First-principles data

The reaction O-H* + TiBr4 → O-TiBr3* + HBr on methylated a-SiO2 slab modeling SiOCH, bearing 2.8 Si-CH3 groups and 1.4 OH groups per nm² (1.45 nm² supercell, gas pressure 10 Pa) was studied in transition-state theory on rev-vdW-DF2//r2SCAN+rVV10 (remark: this method missed its lab check on sticking probabilities; one patch of a glass that a learned potential made; the slab may have a lower form), where its Arrhenius activation energy of the reaction from the adsorbed state (250 °C) equals 0.31 eV, its log10 of the rate constant of the reaction from the adsorbed state in s⁻¹ (250 °C) equals 9.9, its log10 of the reverse rate constant in s⁻¹ (250 °C) equals 6.9 and its log10 of the reaction probability per collision (250 °C) equals -4.6.